Formula  Symmetry  Case  Functional  Remark  Result
XeC2O4F2  No. 12  -1.5% biaxial strain in the (100) plane  HSE06+BSE  -  Eb^exc of the direct-exciton ground state 3.980 eV
RuIr2Co  No. 47  spins up-up-down  r²SCAN  doubtful  ΔE with respect to the parallel-spin start 107.1 meV per Co atom
In2AgAu3Sn3  No. 156  +6.75% shear strain between [11-20] and [0001]  r²SCAN  doubtful  D(E) averaged from about 0.2 eV below to about 0.2 eV above EF 0.306 states/eV per atom
Ti3SSe3Te2  No. 156  -  TM  -  computed band gap Eg 0.00 eV